Calculated properties

According to PBE, beta-NiZn (space group Pm-3m, no. 221) has a density of electronic states g(E) within roughly 0.2 eV on either side of the Fermi level of 0.604 states/eV per atom and an avg. Fermi velocity v$_F$ of 4.699 10⁵ m/s.

At the MACE-MPA-0+D3(BJ) (machine-learned potential) level, rock-salt silver monochloride (sheared by +1.5% between the [001] and [110] axes) shows an energy relative to the unstrained structure of 0.064 meV per atom and a stress in shear of 0.064 GPa.

At the PBE+D3(BJ) level, VSn$_4$S$_9$Se (space group P3m1, no. 156) (biaxially strained by +1.2% in the (0001) plane) shows an average volume per atom of 22 Å^3/atom.

According to LDA, Si$_2$GeC (space group P-4m2, no. 115) (-0.8% uniaxial strain parallel to [110]) has a density of electronic states g(E) within roughly 0.2 eV on either side of the Fermi level of 0.218 states/eV per atom, an avg. Fermi velocity v$_F$ of 5.288 10⁵ m/s, an energy relative to the unstrained structure of 0.456 meV per atom and an applied uniaxial stress (σ > 0 for tension) of -1.183 GPa.

At the PET-OMat-S (machine-learned potential) level, titanium orthosilicate (space group Cmmm, no. 65) (biaxially strained by +1% in the (001) plane) shows an average volume per atom of 9 Å^3/atom.

According to PBE, Er$_2$La$_3$Mn$_2$ (space group C2/c, no. 15) (remark: 4f levels left out) has a calculated lowest unoccupied minus highest occupied band energy on the Brillouin-zone sampling grid (can exceed the band gap, 0 if smaller than 0.1 eV) of 0.00 eV.

At the PBE level, carborundum (space group P3m1, no. 156) (at 1 GPa) shows a density of electronic states g(E) within roughly 0.2 eV on either side of the Fermi level of 0.182 states/eV per atom.

At the PBE level, LiZr$_2$NiIn (space group Cmmm, no. 65) shows an average volume per atom of 19 Å^3/atom.

At the PBEsol level, AuPd$_3$ (space group R-3m, no. 166) shows a density of electronic states g(E) within roughly 0.2 eV on either side of the Fermi level of 1.666 states/eV per atom and an avg. Fermi velocity v$_F$ of 2.613 10⁵ m/s.

At the PBE level, EuBaHfTiO$_6$ (space group F-43m, no. 216) (biaxially strained by -2% in the (001) plane) shows a maximum local spin moment of 6.567 Bohr magnetons, an energy relative to the unstrained structure of 13.01 meV per atom and an average of the two in-plane principal stresses (tension taken as positive) of -7.771 GPa.

According to PBE, In2GaAlSe6 (space group R3) has a crystal density of 5.517 g/cm^3, an average distance from each atom to its closest neighbor of 2.582 Å, a unit-cell edge length a of 6.773 Å, a lattice parameter c of 18.19 Å and a mean distance d$_{avg}$ of the 4 nearest atoms from the Se site of 2.716 Å.

According to PBEsol, a 2D form of boron monophosphide has an average distance from each atom to its closest neighbor of 1.848 Å, a vertical distance between the top and bottom atoms of 0.000 Å, a unit-cell edge length a of 3.201 Å and a mean distance d$_{avg}$ of the 3 nearest atoms from the P site of 1.848 Å.

According to LDA, Cr$_3$NiBi$_4$ (space group P-3m1, no. 164) (keeping the Cr$_3$NiSb$_4$ lattice) has a density of electronic states g(E) within roughly 0.2 eV on either side of the Fermi level of 0.618 states/eV per atom, a spin polarisation near the Fermi level of 20.83 % and a maximum local spin moment of 3.484 Bohr magnetons.

At the LDA level, Cd3Se2Te (space group P3m1) shows an average volume per atom of 29 Å^3/atom.

According to PBE, a 2D form of VSnSSe$_3$ has a density of electronic states g(E) within roughly 0.2 eV on either side of the Fermi level of 0.460 states/eV per atom, a spin polarisation near the Fermi level of 52.56 % and a maximum local spin moment of 0.896 Bohr magnetons.

According to LDA, PtCoB$_2$ (space group I-4m2, no. 119) (biaxially strained by +0.5% in the (001) plane) has a calculated band gap of 0.0 eV.

According to PBE, VMoN2 (space group P-3m1) has a unit-cell edge length a of 5.623 Å, a lattice parameter c of 5.505 Å, a crystal density of 7.707 g/cm^3 and an average distance from each atom to its closest neighbor of 2.109 Å.

According to PBE, Li4AgF5 (space group R-3m) (+1% biaxial strain in the (0001) plane) has an energy relative to the unstrained structure of 0.733 meV per atom and an average of the two in-plane principal stresses (tension taken as positive) of 1.421 GPa.

According to TPSS, PbGe (space group F-43m) has a density of electronic states g(E) within roughly 0.2 eV on either side of the Fermi level of 0.182 states/eV per atom and an avg. Fermi velocity v$_F$ of 8.158 10⁵ m/s.

According to PBE, SiGe (space group Pmna, no. 53) has a calculated band gap of 0.5 eV. Measurements on Si0.5Ge0.5 (alloy, amorphous) find an optical gap of 1.43 eV (film, hydrogenated a-Si,Ge:H, about 50 at.% Ge, magnetron sputtered, Tauc plot).

According to PBEsol, Ba$_3$HfTi$_2$O$_9$ (space group Cmmm, no. 65) has a lowest zone-centre optic mode frequency (negative when imaginary) of -259.4 cm-1, a mean high-frequency relative permittivity of 5.936 and a zero-frequency electronic refractive index (directional average) of 2.437.

At the PBE level, Ga$_2$PAs (space group P3m1, no. 156) (sheared by +4.5% between the [11-20] and [1-100] axes) shows an electron effective mass of 0.06 m_e.

At the HSE06@PBE level, In$_2$GaAl$_2$N$_5$ (space group Cm, no. 8) shows a calculated min. direct gap of 2.152 eV.

At the PET-OMAD-S (machine-learned potential) level, zinc thioindate (space group I-4, no. 82) shows a lowest zone-centre optic mode frequency (negative when imaginary) of 79.43 cm-1.